* 4H-silicon carbide (P6₃mc, No. 186), complex formed by a C-site vacancy and a P-for-Si substitution, 4H polytype, charge +2, spin 1/2, on the quasi-cubic site of C and the quasi-cubic site of Si, about C3v symmetry, nucleus: C with 4 Si at 1.85 to 1.90 Å, 4.87 Å from the atom with the most spin, mean of 3 alike: HSE06 ¹³C Fermi contact term a 13.3 MHz, anisotropic ¹³C HFC A_aniso (A∥ = A_iso + 2A_aniso) 2.91 MHz, local spin population from Voronoi analysis 0.028 electrons, local s-channel spin population (PAW-sphere projection) 0.002 electrons, p contribution to the site's PAW-sphere spin magnetisation 0.014 electrons